DFT results

| formula | space group | case | method | remark | result |
|---|---|---|---|---|---|
| rock-salt ZrAs | - | - | r2SCAN | - | density 6.78 g/cm³; energy above competing phases 65 meV/atom; cohesive energy 5.55 eV/atom; states at Fermi level 0.50 per eV per atom |
| cubic FeCrV2 | Fm-3m | - | PBEsol | - | bulk modulus 255 GPa |
| monoclinic ZrLu2S5 | C2/c | - | r2SCAN+rVV10 | - | bulk modulus 70 GPa |
| trigonal SnAl3KP4 (11-23) | P3m1 | - | r2SCAN+rVV10 | may be polar | surface energy 1.0 J/m² |
| orthorhombic Al3CuSb2Te2 | Pmc2_1 | - | r2SCAN | - | magnetic moment 0.0 μB per atom |
| CdMnO2 | R-3m | - | r2SCAN+U | - | shear modulus 57 GPa; Young's modulus 153 GPa |
| FeTi6SbO16 | P2 | - | r2SCAN+U | - | bulk modulus 225 GPa |
| LiSc2O3 | Immm | (001) surface | r2SCAN | - | work function 2.7 eV |
| AuPbBi | P4/nmm | - | optB86b-vdW | - | density 12.96 g/cm³; states at Fermi level 0.465 per eV per atom |
| rhombohedral WMn6O12 (10-10) | R-3 | - | r2SCAN | - | surface energy 0.7 J/m² |
| Pd5InAs | P4/mmm | - | PBEsol | - | resistivity at 300 K of a square wire 8 nm wide 37.3 μΩ cm |
| monoclinic AlMgCaLiS4 | Pc | - | r2SCAN | - | electronic permittivity 3.84; lowest optical vibration at Γ 75 cm⁻¹; highest vibration at Γ, with the longitudinal shift 503 cm⁻¹; mean frequency of the polar vibrations 241 cm⁻¹ |
| rhombohedral ScRbF3 | R-3m | - | r2SCAN | the magnetic order is undecided | largest atomic moment 0.55 μB; magnetisation 0.00 T |
| trigonal Mn5Zn6Ge3N14 | P3 | - | r2SCAN | - | largest atomic moment 3.51 μB; magnetisation 0.00 T; size of the spin polarisation at Fermi level 0.00 %; lead of parallel spins over the best other order -40 meV per magnetic atom |
| cubic TcGe | P2_13 | spin-orbit: if heavy | anisotropic Eliashberg theory in r2SCAN | - | superconducting temperature by anisotropic Eliashberg theory in r2SCAN, with any correction for spin-orbit coupling 2.4 K |
| orthorhombic InZnGeN3 | C222_1 | - | r2SCAN+rVV10 | - | density 6.50 g/cm³; energy above competing phases 46 meV/atom; cohesive energy 4.06 eV/atom |
| cubic Al2AcLaO6 | Fm-3m | - | r2SCAN | - | theoretical least direct gap 4.32 eV |
| cubic AlPt2 (331) | Fm-3m | - | r2SCAN | - | surface energy 1.9 J/m² |
| monoclinic SiTe2O8 | C2 | - | HSE06 | - | theoretical least direct gap 3.44 eV; theoretical band gap with spin-orbit coupling 3.45 eV; density 5.01 g/cm³; energy above competing phases 12 meV/atom |
| Cs2BiSb | P212121 | - | r2SCAN+rVV10 | - | theoretical least direct gap 0.59 eV |
| monoclinic BeCaP2 | P2_1/m | no spin | r2SCAN | - | density 2.65 g/cm³; cohesive energy 4.03 eV/atom |
| NbTcN | P4/mmm | - | r2SCAN | - | density 9.38 g/cm³; cohesive energy 6.55 eV/atom; states at Fermi level 0.614 per eV per atom |
| monoclinic ZrTe3 | P2_1/m | - | r2SCAN+rVV10 | - | shear modulus 19 GPa; Young's modulus 48 GPa |
| tetragonal ordered Na0.5Li3.5Cu2PbSn | P-42m | - | r2SCAN | - | width of the clear window above the lowest plasmon 0.21 eV; width of the hyperbolic range of photon energy 0.00 eV; chroma C* 58; lightness L* 54; redness a* 55; yellowness b* -19 |
| Gd2MgBe2Si2O10 | P21/c | - | r2SCAN | - | volume 10 Å³ per atom |
| cristobalite-like GeSe2 | I-42d | - | DD-r2SCANH with spin-orbit coupling | - | excess of the least direct gap over the band gap by DD-r2SCANH 0.36 eV |
| rhombohedral SnSr3S4 | R-3m | - | r2SCAN | - | magnetic moment 0.0 μB per atom |
| orthorhombic ordered ZnGe0.5Si0.5As2 | P222_1 | - | HSE06 | - | theoretical band gap 1.4 eV |
| orthorhombic TaHf5Ba6O17N | Pmmm | - | r2SCAN | - | bulk modulus 176 GPa |
| rhombohedral Pb2LiTeO6 | R-3 | - | r2SCAN | - | density 8.37 g/cm³; energy above competing phases 91 meV/atom; cohesive energy 3.94 eV/atom; states at Fermi level 0.53 per eV per atom |
| tetragonal Pt2Pd2Ca2P3 | I-4m2 | - | r2SCAN | - | magnetic moment 0.0 μB per atom |
| monoclinic Pb4S7 (100) | C2 | - | r2SCAN+rVV10 | - | surface energy 0.2 J/m² |